crystal & case & method & remark & interaction energy at a separation of 1 Å [eV] & interaction energy at a separation of 1.1 Å [eV] & interaction energy at a separation of 1.2 Å [eV] & interaction energy at a separation of 1.3 Å [eV] & interaction energy at a separation of 1.4 Å [eV] & interaction energy at a separation of 1.5 Å [eV] \\
\hline
neutral Cu atom interacting with a neutral Ta atom in vacuum & most stable electronic state found, E = 0 for the dissociated atoms & scalar-relativistic LDA & not checked against measurements; lacks spin-orbit coupling, which matters here & 140.8 & 84.79 & 50.99 & 30.49 & 18.01 & 10.34 \\